Calculated properties

[HSE06] A-La2O3, C-for-O substitution, M_tot = 1 μ_B at q = +5, M_tot = 0 μ_B at q = +4, metastable state at q = +4 (remark: one charge is never the lowest (negative U); an unsure charge correction; such values missed their lab check): structural relaxation energy of the q = +5 state from the atomic positions of the q = +4 state = 1.66 eV, Huang–Rhys factor S for relaxation in charge state +5 from the geometry of charge state +4 = 42, effective mode energy in charge state +5, one-dimensional +5/+4 configuration coordinate = 37 meV, structural relaxation energy of the q = +4 state from the atomic positions of the q = +5 state = 1.46 eV, Huang–Rhys factor S for relaxation in charge state +4 from the geometry of charge state +5 = 35, effective mode energy in charge state +4, one-dimensional +5/+4 configuration coordinate = 39 meV
[DD-r2SCAN] w-AlN, vacancy–Si defect pair (V_N–Si_Al), M_tot = 1 μ_B at q = -1, M_tot = 0 μ_B at q = -2, metastable state at q = -2 (remark: one charge is never the lowest (negative U); a lower electronic state was found; such values missed their lab check): structural relaxation energy of the q = -1 state from the atomic positions of the q = -2 state = 0.77 eV, Huang–Rhys factor S for relaxation in charge state -1 from the geometry of charge state -2 = 13, effective mode energy in charge state -1, one-dimensional -1/-2 configuration coordinate = 53 meV, structural relaxation energy of the q = -2 state from the atomic positions of the q = -1 state = 0.74 eV, Huang–Rhys factor S for relaxation in charge state -2 from the geometry of charge state -1 = 12, effective mode energy in charge state -2, one-dimensional -1/-2 configuration coordinate = 53 meV
[r²SCAN] 2H-WSe2 (P63/mmc), Re-for-W substitution, N↑ − N↓ equivalent to 1 μB at q = 0 and 0 μB at q = -1 (remark: one charge would lose its carrier to a band; from an extrapolated curve; such values missed their lab check): structural relaxation energy of the q = -1 state from the atomic positions of the q = 0 state = 0.09 eV, Huang–Rhys factor S for relaxation in charge state -1 from the geometry of charge state 0 = 7.0
[r²SCAN] monoclinic HfO2 (P21/c), Sn–C defect pair (Sn_Hf–C_O), O site with Hf coordination number 3 and average bond distance 2.08 Å, supercell moment 0 μB for charge +2, 1 μB for charge +1, metastable atomic arrangement for charge +1 (remark: it has rearranged away from the named sites; one charge is never the lowest (negative U); from an extrapolated curve; such values missed their lab check): structural relaxation energy of the q = +1 state from the atomic positions of the q = +2 state = 0.87 eV, Huang–Rhys factor S for relaxation in charge state +1 from the geometry of charge state +2 = 33